Compound  Symmetry  System  Theory  Remark  Result
3C-SiC  -  Pt dopant on a Si site, 3C polytype, charge 0, spin 1, about Cs symmetry, nucleus: C with 4 Si at 1.88 to 1.89 Å, 4.76 Å from the atom with the most spin, mean of 4 alike, the lower in isotropic coupling's size of 2 such  PBEsol on HSE06 geometries  the ground state is unsure  isotropic ¹³C hyperfine coupling constant 5.43 MHz; axial component b of the carbon-13 hyperfine tensor (A∥ = a + 2b) 0.62 MHz; Voronoi spin population of the atom 0.012 electrons
diamond (C)  -  pair made of an Al substitutional and a Mg substitutional, charge +1, spin 1, about C3v symmetry, nucleus: C with 4 C at 1.53 to 1.55 Å, 2.38 Å from the atom with the most spin, mean of 3 alike  HSE06  -  isotropic ¹³C hyperfine coupling constant 11.2 MHz; axial component b of the carbon-13 hyperfine tensor (A∥ = a + 2b) 2.20 MHz; Voronoi spin population of the atom 0.031 electrons; PAW-sphere s spin population of the atom 0.004 electrons; p contribution to the site's PAW-sphere spin magnetisation 0.021 electrons
alpha-Al2O3  R-3c  C on O's site next to Si on Al's site, charge 0, spin 1/2, about C1 symmetry, nucleus: C with 1 Si at 1.80 Å and 3 Al at 1.92 to 2.04 Å, part of the defect and with the most spin  HSE06  -  isotropic ¹³C hyperfine coupling constant 38.5 MHz; axial component b of the carbon-13 hyperfine tensor (A∥ = a + 2b) 65.9 MHz; Voronoi spin population of the atom 0.736 electrons; PAW-sphere s spin population of the atom 0.018 electrons; p contribution to the site's PAW-sphere spin magnetisation 0.367 electrons
h-BN  #194  pair made of B on the N site and a C dopant on a N site, at the measured lattice, charge 0, spin 1/2, about C1 symmetry, nucleus: C with 4 B at 1.50 to 1.87 Å, part of the defect, 1.87 Å from the atom with the most spin  PBEsol on HSE06 geometries  -  isotropic ¹³C hyperfine coupling constant 6.66 MHz; axial component b of the carbon-13 hyperfine tensor (A∥ = a + 2b) 9.31 MHz; Voronoi spin population of the atom 0.080 electrons